- monoclinic HfO2, vanadium at the hafnium position, charge 0, spin 1/2, about C1 symmetry, nucleus: O with 3 Hf at 2.14 to 2.25 Å and 1 V at 2.18 Å, 2.18 Å from the atom with the most spin: r2SCAN on HSE06 geometries ¹⁷O NQCC -1.81 MHz, spin density integrated over the atom's Voronoi cell 0.004 electrons
- HfZrO4 [Pc], W on Hf's site next to interstitial O, polar orthorhombic phase, Hf and Zr in alternate (001) planes, charge -1, spin 1/2, about C1 symmetry, nucleus: O with 1 W at 1.85 Å and 2 Zr at 2.30 to 2.38 Å, part of the defect, 1.85 Å from the atom with the most spin: r2SCAN on HSE06 geometries ¹⁷O NQCC 3.41 MHz, spin density integrated over the atom's Voronoi cell -0.003 electrons
- sapphire (Al2O3), C_{Al}–V_{Al}, charge +3, spin 5/2, about C1 symmetry, nucleus: O with 4 Al at 1.87 to 1.98 Å, 9.23 Å from the atom with the most spin: r2SCAN on HSE06 geometries ¹⁷O NQCC 3.11 MHz, spin density integrated over the atom's Voronoi cell 0.152 electrons
- monoclinic ZrO2, Co_{Zr} center, charge -2, spin 3/2, about C1 symmetry, nucleus: O with 3 Zr at 2.10 to 2.22 Å and 1 Co at 2.25 Å, 2.25 Å from the atom with the most spin: r2SCAN on HSE06 geometries ¹⁷O NQCC -0.60 MHz, spin density integrated over the atom's Voronoi cell 0.037 electrons